Computed values

monoclinic MoSe<sub>8</sub>Ti<sub>2</sub>Zr (C2/m, monoclinic), (100) in-plane biaxial strain of +3%, no out-of-plane cell relaxation
functional: r²SCAN+rVV10
calculated bandgap: 0.00 eV

trigonal MoN<sub>6</sub>W<sub>5</sub> (P3m1, trigonal), under biaxial strain of +1% in the (0001) plane
functional: GGA-PBEsol
density of states within about 0.4 eV of the Fermi energy: 0.677 states/eV per atom
ΔE vs. the undeformed cell: 3.123 meV/atom
average in-plane normal stress (+ tensile, − compressive): 4.266 GPa

filled β-cristobalite-type CsN<sub>2</sub>Ta (Fd-3m, cubic)
functional: HSE06+BSE
optical reflectance for 589 nm light: 23.74 %
refractive index at 589 nm: 2.900

monoclinic P<sub>6</sub>PtSr (C2/m, monoclinic)
functional: PET-OMat-S (machine-learned potential)
incompressibility: 44 GPa

monoclinic Au<sub>2</sub>CoSn<sub>4</sub> (C2/m, monoclinic)
functional: BEEF-vdW
remark: doubtful: it includes the strain energy of another functional's geometry
formation enthalpy: -0.05 eV atom⁻¹

triclinic BrTe (P-1, triclinic), lattice fixed to that of TeI
functional: r²SCAN+SOC
calculated bandgap: 0.96 eV

Ta2RuAl3 (P63/mmc)
functional: MACE-MPA-0 (machine-learned potential)
formation enthalpy: -0.45 eV atom⁻¹

monoclinic Mo<sub>2</sub>PtTe<sub>8</sub>V (P2/m, monoclinic)
functional: rev-vdW-DF2+SOC
density of states within about 0.4 eV of the Fermi energy: 0.663 states/eV per atom
highest spin magnetic moment among all atomic sites: 1.540 Bohr magnetons
magnitude of the largest atomic orbital magnetic moment: 0.039 Bohr magnetons

monoclinic C<sub>6</sub>H<sub>9</sub>BrN<sub>2</sub>S<sub>2</sub> (C2/c, monoclinic)
functional: r²SCAN+D3(BJ)
formation enthalpy: -0.10 eV atom⁻¹

CO2 (Pa-3)
functional: HSE06+D3
calculated bandgap: 8.56 eV

trigonal CoFeGa (P3m1, trigonal)
functional: PET-OMat-S (machine-learned potential)
lowest zone-centre optic mode frequency (negative when imaginary): 154.0 cm^-1

monoclinic AgAlCu<sub>2</sub> (Pm, monoclinic)
functional: rSCAN
remark: doubtful: it includes the strain energy of another functional's geometry
formation enthalpy: -0.01 eV atom⁻¹

orthorhombic ZnSiP<sub>2</sub> (zinc silicon diphosphide) (Pna2<sub>1</sub>, orthorhombic), uniaxially strained by -1.5% along [100]
functional: GGA-PBEsol
absorption edge at α = 10 μm⁻¹: 2.590 eV
optical reflectance for 589 nm light: 36.12 %
refractive index at 589 nm: 4.012
optical extinction coefficient at a wavelength of 589 nm: 0.040
refractive index at 193 nm: 1.433
optical extinction coefficient at a wavelength of 193 nm: 2.788
measured: unstrained ZnSiP2 (I-42d): refractive index = 3.31 (at 600 nm, in the basal plane, 300 K)

ZnIn2Se4 (R3m)
functional: r²SCAN+D3(BJ)
formation enthalpy: -0.67 eV atom⁻¹

orthorhombic As<sub>2</sub>CrRu (Pmc2<sub>1</sub>, orthorhombic), lattice fixed to that of RuCrP<sub>2</sub>
functional: GGA-PBEsol
average nearest-neighbor distance ⟨d<sub>NN</sub>⟩: 2.311 Å
average As-site bond length (8 nearest neighbors): 2.443 Å

tetragonal Co<sub>2</sub>In<sub>3</sub>Ni (I4/mmm, tetragonal), I4/mmm-ordered, unlike-pair fraction 67%
functional: MS1
density of states within about 0.4 eV of the Fermi energy: 0.388 states/eV per atom
spin polarisation of the electronic states near the Fermi level: -22.36 %
highest spin magnetic moment among all atomic sites: 1.409 Bohr magnetons

cubic IrV<sub>7</sub> (Im-3m, cubic)
functional: r²SCAN+SOC
density of states within about 0.2 eV of the Fermi energy: 1.180 states/eV per atom

orthorhombic AsGa<sub>6</sub>P<sub>5</sub> (C222, orthorhombic), uniaxially strained by -0.8% along [010]
functional: HSE
calculated minimum direct band gap: 2.168 eV

cubic Co<sub>4</sub>Fe<sub>8</sub>GaGe<sub>3</sub> (P-43m, cubic)
functional: r²SCAN
incompressibility: 180 GPa

CoPtPdCu (P4mm), spins up-up-down
functional: OFR2
density of states within about 0.4 eV of the Fermi energy: 0.884 states/eV per atom
spin polarisation of the electronic states near the Fermi level: -16.37 %
highest spin magnetic moment among all atomic sites: 1.880 Bohr magnetons
ΔE with respect to the parallel-spin start: 145.2 meV per Co atom

tetragonal ordered Mg<sub>0.5</sub>Zn<sub>0.5</sub>Se (I-42d, tetragonal)
functional: MACE-MPA-0 (machine-learned potential)
incompressibility: 50 GPa

C12H12Br2Cl2AuN2 (P-1)
functional: optB88-vdW
calculated bandgap: 0.00 eV

Ca4TiSiO8 (Cmmm)
functional: r²SCAN+rVV10
remark: doubtful: it includes the strain energy of another functional's geometry
formation enthalpy: -3.37 eV atom⁻¹

trigonal NbS<sub>3</sub>Se<sub>3</sub>W<sub>2</sub> (P3m1, trigonal)
functional: SCAN+rVV10
remark: doubtful: it includes the strain energy of another functional's geometry
formation enthalpy: -0.81 eV atom⁻¹